Computed values

Hf replacing Sn in TiSnSe4 [P-3m1] (1 out of 8) was studied in v2-sregTM, where its theoretical energy separation between the highest filled and lowest empty states equals 0.038 eV.
As replacing Se (site 3 of 8) in Zr2SnPtSe8 [P3m1] (1 out of 32) was studied in r2SCAN meta-GGA, where its theoretical energy separation between the highest filled and lowest empty states equals 0.000 eV.
Within r2SCAN0, Co replacing Re in ReSTe [I-4m2] (1 out of 8) (remark: doubtful: the moment doesn't fit the electron count, so bands are partly filled on this k-mesh) is found to have a theoretical energy separation between the highest filled and lowest empty states of 0.000 eV, a cell spin magnetic moment of 1.5 Bohr magnetons and a largest on-site spin moment of 2.305 Bohr magnetons.
Within rVV10, Cl replacing Te (next to 6 Bi) in SnGeBi2Te5 [R3m] (1 out of 20) is found to have a theoretical energy separation between the highest filled and lowest empty states of 0.000 eV.
Mg substituting for Zn in chalcopyrite ZnSiP2 [I-42d] (1 in 8) was studied in HSE06 hybrid DFT, where its theoretical energy separation between the highest filled and lowest empty states equals 2.004 eV.
Pt substituting for Cu in Cu3N [Pm-3m] (1 in 24) was studied in WC, where its theoretical energy separation between the highest filled and lowest empty states equals 0.000 eV.
Se replacing Sb (next to 1 Ga and 3 In) in In2Ga6As5Sb3 [P3m1] (1 out of 9) was studied in r2SCAN meta-GGA, where its theoretical energy separation between the highest filled and lowest empty states equals 0.000 eV.
A neutral P vacancy (site 2 of 2) in Ga2Al2P3Sb [Amm2] (32 atoms per supercell) was studied in r2SCAN meta-GGA, where its theoretical energy separation between the highest filled and lowest empty states equals 0.000 eV.
A neutral Sb self-interstitial in LiMnSb [P4/nmm] (24 atoms per supercell) was studied in DFT (PBEsol), where its theoretical energy separation between the highest filled and lowest empty states equals 0.000 eV.
Neutral interstitial H in CdHg5Te6 [P1] (24 atoms per supercell) was studied in r2SCAN meta-GGA, where its theoretical energy separation between the highest filled and lowest empty states equals 0.000 eV.
Within DFT-LDA, Sn replacing Sb in In3P2Sb [P2_1] (1 out of 4) is found to have a theoretical energy separation between the highest filled and lowest empty states of 0.000 eV.
Within DFT-LDA, ZrSiS [P4/nmm] is found to have a theoretical energy separation between the highest filled and lowest empty states of 0.000 eV.
A neutral Cu vacancy in Cu4Hf3Sn4 [I-42m] (33-atom cell) was studied in DFT-LDA, where its theoretical energy separation between the highest filled and lowest empty states equals 0.000 eV.
Within DD-RSH-CAM, Pu replacing U in α-UH2O4 (1 out of 8) is found to have a theoretical energy separation between the highest filled and lowest empty states of 5.189 eV, a cell spin magnetic moment of 2 Bohr magnetons and a largest on-site spin moment of 1.790 Bohr magnetons.
Within HSE06 hybrid DFT, a neutral Si vacancy (site 3 of 7) in Si13C [Imm2] (28 atoms per supercell) (remark: doubtful: the moment doesn't fit the electron count, so bands are partly filled on this k-mesh) is found to have a theoretical energy separation between the highest filled and lowest empty states of 0.000 eV, a cell spin magnetic moment of 1 Bohr magnetons and a largest on-site spin moment of 0.324 Bohr magnetons.
Te replacing S (next to 4 Cd) in CdHgSSe [P3m1] (1 out of 9) was studied in r2SCAN meta-GGA, where its theoretical energy separation between the highest filled and lowest empty states equals 0.054 eV.